With r2SCAN+rVV10, we obtain for initially clean cubic TaN(100) after adsorption of 15.6 O atoms per nm² (simulation cell with a 0.77 nm² cross-section parallel to the surface) (remark: a rebuilt layer, which a real surface needn't reach; from a provisional projection; r2SCAN+rVV10's magnetism here may be an artefact; the slab may be too thin; the starting surface has a lower form) an O-Ta ICOHP (avg.), added O attached to 3 Ta of -4.81 eV and an avg. O-Ta bond order from ICOBI, added O on 3 Ta of 0.59.